First-principles data

## TaRuO4 (space group Cmmm)
MACE-MPA-0 (machine-learned potential) results
volume: 12 Å³/atom